Simulation summary

compound, space group, case, method, VBM depth below vacuum [eV]
Cs5CuSb2(11-20) surface, R-3m, film 9.5 angstroms in thickness, PBEsol, 2.2
MgBe2Te3(010) surface, Cc, film 18.9 angstroms in thickness, r2SCAN+D3(BJ), 5.5